| crystal | system | functional | remark | result |
|---|---|---|---|---|
| near-interfacial V_O defect with one H atom added, a-ZrO$_2$ on a-Al$_2$O$_3$ | 1.9 Å into the a-Al$_2$O$_3$ from interface 1 | HISS | one site in one model; includes a wider rearrangement of the stack; not checked against measurements | binding energy (positive if bound) relative to a free H atom (charge +1 before and after) 4.30 eV; binding energy (positive if bound) relative to a free H atom (Fermi level at the CBM of amorphous ZrO2) 2.04 eV |
| C on O's site with added H near the interface of amorphous HfO2 on amorphous InGaZnO4 | 3.7 Å into the amorphous InGaZnO4 from interface 2 | DFT-HSE06 | one site in one model; includes a wider rearrangement of the stack; an unsure charge correction; the passivant doesn't stay bonded at the defect; its depth differs with its charge; not checked against measurements | binding energy (positive if bound) relative to a free H atom (charge +5 before and after) 4.20 eV; binding energy (positive if bound) relative to a free H atom (Fermi level at the VBM of amorphous InGaZnO4) 4.98 eV; binding energy (positive if bound) relative to a free H atom (Fermi level at mid-gap of amorphous InGaZnO4) 3.67 eV; binding energy (positive if bound) relative to a free H atom (Fermi level at the CBM of amorphous InGaZnO4) 2.58 eV |